Simulation summary

| crystal | symmetry | method | result |
|---|---|---|---|
| Ti6Ru7Al16 | Fm-3m | r2SCAN | elastic tensor component C11 230 GPa; elastic tensor component C12 114 GPa; elastic tensor component C44 104 GPa |
| K2ZnCr4O14·2H2O | P-1 | r2SCAN | elastic tensor component C11 34.8 GPa; elastic tensor component C12 27.4 GPa; elastic tensor component C13 17.6 GPa; elastic tensor component C22 46.6 GPa; elastic tensor component C23 21.2 GPa; elastic tensor component C33 37.9 GPa |